Computed values

1. Al in fcc Au at the Σ = 11 symmetric tilt boundary, GB plane (113), rotation axis [1-10], A = 0.71 nm² per solute: r²SCAN (remark: this method missed its lab check) segregation energy from a substitutional site in bulk Au (negative if bound) (most stable site) -0.12 eV